Compound & Space group & Theory & Calculated least direct gap [eV] & Calculated band gap with spin-orbit coupling [eV] \\
\hline
orthorhombic K2BrClF8 & Immm & hybrid DFT (HSE06) & 4.98 & 4.94 \\